Computed values

| Compound | Symmetry | Case | Functional | Remark | Workfunction [eV] |
|---|---|---|---|---|---|
| AgCuAl (0 1 0) | No. 11 | thickness t = 6.6 Å | PBEsol | doubtful | 4.60 |
| CaPtAs (11-20) | No. 187 | thickness t = 8.4 Å | r2SCAN | - | 3.89 |
| LaMn2SiN | Cmcm | (100) surface, 3.8 Å film | r2SCAN+SOC | not the ground state; doubtful | 3.08 |
| YTi2Ru3 (1 1 0) | No. 123 | thickness t = 6.6 Å | r2SCAN | - | 4.14 |